Simulation summary

According to DFT-r2SCAN, TiNbRh₆Tl₄ (Cmmm, #65) has a DOS within ~0.4 eV of EF of 0.616 states/eV per atom.